Calculated properties

We ran DFT-r2SCAN on the (43-72) twin boundary of hexagonal close-packed Ru (remark: not checked against measurements) and found that its work of separation is 5.02 J/m².
We ran DFT-r2SCAN on Si-terminated fluorite NiSi2(111) joined to a like-terminated fluorite NiSi2(111) slab through 8 × 10¹⁴ atoms cm⁻² of fluorine (bottom to top, close-packed rows parallel, leads twinned) (remark: this method missed its lab check; an idealized interface; a lower structure may exist) and found that its work of separation (at the weakest cut) is 0.39 J/m².
When the Σ11 (110) twist grain boundary in fcc Cu is calculated with DFT-r2SCAN (remark: not checked against measurements), the work of separation is 2.87 J/m².
When the Σ35 (513)[11-2] symmetric tilt grain boundary in rock-salt HfN is calculated with DFT-r2SCAN (remark: not checked against measurements), the work of separation is 2.86 J/m².
We ran DFT-PBEsol on the symmetrical tilt grain boundary (11-22)[1-100] in hcp zirconium (remark: not checked against measurements; a lower structure may exist; the work of separation may be too high; the boundary is a wide layer) and found that its work of separation is 3.59 J/m².
We ran DFT-r2SCAN on the Σ3 (112)[1-10] symmetric tilt grain boundary in rock-salt TiN (remark: not checked against measurements) and found that its work of separation is 3.28 J/m².
We ran RPBE on the Σ9 [1-10] ATGB with (552) and (-1-12) boundary planes in Ir (fcc) (remark: not checked against measurements; the cut leaves faces that lie above the crystal's plain ones) and found that its work of separation is 3.90 J/m².
When the Σ5 (210) twin boundary in B20 CoSi is calculated with RPBE (remark: not checked against measurements), the work of separation is 2.78 J/m².
We ran DFT-r2SCAN on the Σ3 (110) twist grain boundary in fluorite CoSi2 (remark: not checked against measurements; may include another fault beside the boundary; a lower structure may exist) and found that its work of separation is 3.14 J/m².
When the Σ21 (541)[-111] symmetric tilt grain boundary in bcc Mo is calculated with DFT-r2SCAN (remark: not checked against measurements), the work of separation is 4.47 J/m².
When the (112) twin boundary in MnP-type NiSi is calculated with DFT-PBEsol (remark: not checked against measurements), the work of separation is 3.02 J/m².
We ran RPBE on the Σ17 [1-10](334) symmetric tilt grain boundary in CsCl-type NiAl (remark: not checked against measurements; the cut leaves faces that lie above the crystal's plain ones) and found that its work of separation is 2.91 J/m².
We ran RPBE on the (101)[010] symmetric tilt grain boundary in C11b WSi2 (remark: not checked against measurements; the cut leaves faces that lie above the crystal's plain ones) and found that its work of separation is 4.02 J/m².
We ran RPBE on the Σ75 (7-51)[11-2] symmetric tilt grain boundary in fcc Ag (remark: not checked against measurements; a lower structure may exist) and found that its work of separation is 1.04 J/m².
When the (22-41) twin boundary in WC-type WC is calculated with RPBE (remark: not checked against measurements), the work of separation is 3.73 J/m².
We ran RPBE on the Σ5 (740)_1/(810)_2 ATGB (rotation axis [001]) in FCC Rh (remark: not checked against measurements) and found that its work of separation is 3.09 J/m².
When the Σ11 (441)/(-2-25)[1-10] asymmetric tilt grain boundary in CsCl-type RuAl is calculated with DFT-PBEsol (remark: not checked against measurements), the work of separation is 3.97 J/m².
We ran DFT-PBEsol on the Σ3 (111)[1-10] symmetric tilt grain boundary in rock-salt ZrN (remark: not checked against measurements) and found that its work of separation is 6.30 J/m².
We ran DFT-r2SCAN on the Σ5 (210)[001] symmetric tilt grain boundary in rock-salt TaC (remark: not checked against measurements) and found that its work of separation is 3.26 J/m².
We ran DFT-PBEsol on the Σ25 (534)[11-2] symmetric tilt grain boundary in CsCl-type RhAl (remark: not checked against measurements) and found that its work of separation is 3.36 J/m².
We ran DFT-PBEsol on the Σ29 (730)[001] symmetric tilt grain boundary in diamond-cubic Si (remark: not checked against measurements) and found that its work of separation is 2.60 J/m².
When an interlayer of chlorine (11.5 atoms/nm²) sandwiched between two (111) surfaces of L1_2-ordered Al3Sc (stacking from bottom to top, close-packed rows parallel, leads aligned) is calculated with DFT-r2SCAN (remark: this method missed its lab check; an idealized interface; the parted faces rebuild; a small or negative work is unsure; a lower structure may exist), the work of separation (at the weakest cut) is 0.13 J/m².
When the Σ3 (111)[1-10] symmetric tilt grain boundary in bcc Fe is calculated with RPBE (remark: not checked against measurements; a lower structure may exist), the work of separation is 3.35 J/m².
We ran DFT-PBEsol on the Σ67 (337)[1-10] symmetric tilt grain boundary in diamond-cubic Ge (remark: not checked against measurements; a lower structure may exist; may depend on the cell's size) and found that its work of separation is 1.53 J/m².